| Formula | Symmetry | System | Method | Result |
|---|---|---|---|---|
| AgIn5S4Se4 | P-42m | phosphorus-for-selenium substitution (P_Se), sublattice concentration 1/8 | r²SCAN | lattice constant a 5.691 Å; c lattice constant 11.79 Å; mean dopant–neighbour distance over the 3 closest atoms 2.463 Å; relative change in mean atomic volume -1.138 % |
| Hg7Se2Te5 | Cm | - | r²SCAN | lattice constant a 15.17 Å; b-axis lattice constant 4.573 Å; c lattice constant 13.67 Å; conventional unit-cell parameter β 95.60 ° |